DFT results

compound & symmetry & method & average bond length from Sr to its 16 closest atoms [Å] \\
\hline
Sr2CeAu6Ge6 & Fmmm, orthorhombic & DFT-PBEsol & 3.415 \\